Q: What does DFT (PBEsol) give for trigonal MgSnH6 (space group P312)?
A: The electron band mass is 0.24 m₀.

Q: What does rVV10 give for monoclinic C7H7NO2S4 (space group P2_1/c) (at 2 GPa) (remark: doubtful)?
A: The electron band mass is 3.42 m₀.

Q: What does AK13 give for monoclinic NSe (space group P2_1/c)?
A: The electron band mass is 1.00 m₀.

Task: estimate the hybrid DFT (HSE06) result for tetragonal PbIn2Te4 (space group I422).
Answer: electron band mass 0.16 m₀

Task: estimate the DFT (r2SCAN) result for tetragonal Zn3Se2Te (space group I-4m2) (+3% uniaxial strain along [100]).
Answer: electron band mass 0.12 m₀

Task: estimate the rSCAN result for monoclinic K2HgSnS4 (space group C2).
Answer: electron band mass 0.36 m₀

Q: What does hybrid DFT (HSE06) give for tetragonal ScGaH4F2 (space group I4/mmm) (remark: doubtful)?
A: The electron band mass is 1.13 m₀.

Task: estimate the hybrid DFT (HSE06) result for pyrochlore-type La2Zr2O7 (-1.2% biaxial strain in the (111) plane).
Answer: electron band mass 0.87 m₀